crystal; symmetry; theory; remark; E_mix (ref. LaZn3Si and LaHg3Si, both I4mm) [meV atom⁻¹]
La2Zn3Hg3Si2; No. 5; AM05; doubtful: it includes the strain energy of another functional's geometry; -16.48